Q: What does DFT (r2SCAN) give for CaGaAl [No. 186]?
A: The lightness (L*) is 86, the a* is -1, the b* is 6 and the chroma (C*ab) is 6.

Task: estimate the DFT (r2SCAN) result for DyIrGe2 [No. 71].
Answer: lightness (L*) 71, a* 0.00, b* 0.00 and chroma (C*ab) 0.00

Q: What does DFT (r2SCAN) give for Y5Se2S5 [No. 12]?
A: The lightness (L*) is 48, the a* is 0.00, the b* is -9 and the chroma (C*ab) is 9.

Task: estimate the DFT (r2SCAN) result for Cu2Au3 [No. 12].
Answer: lightness (L*) 83, a* 2, b* 9 and chroma (C*ab) 9

Q: What does DFT (r2SCAN) give for Zr2TiPd [P4/mmm]?
A: The lightness (L*) is 81, the a* is -1, the b* is 10 and the chroma (C*ab) is 11.

Q: What does DFT (r2SCAN) give for Hf3MoB4 [No. 6]?
A: The lightness (L*) is 75, the a* is -1, the b* is 2 and the chroma (C*ab) is 2.

Q: What does DFT (r2SCAN) give for Ba2Pt5B4 [No. 12]?
A: The lightness (L*) is 72, the a* is 2, the b* is -2 and the chroma (C*ab) is 3.

Task: estimate the DFT (r2SCAN) result for Zr2Ir3Ga [No. 194].
Answer: lightness (L*) 79, a* 0.00, b* 3 and chroma (C*ab) 3

Task: estimate the DFT (r2SCAN) result for Sc5Pd2Bi [No. 140].
Answer: lightness (L*) 70, a* 8, b* 1 and chroma (C*ab) 8

Q: What does DFT (r2SCAN) give for Mg3Ni9C2P [No. 164]?
A: The lightness (L*) is 77, the a* is 2, the b* is 13 and the chroma (C*ab) is 13.

Q: What does DFT (r2SCAN) give for Ba2Ga2Ge2As [No. 12]?
A: The lightness (L*) is 75, the a* is -2, the b* is 2 and the chroma (C*ab) is 3.

Task: estimate the DFT (r2SCAN) result for Ca3In2 [No. 15].
Answer: lightness (L*) 82, a* -1, b* 6 and chroma (C*ab) 7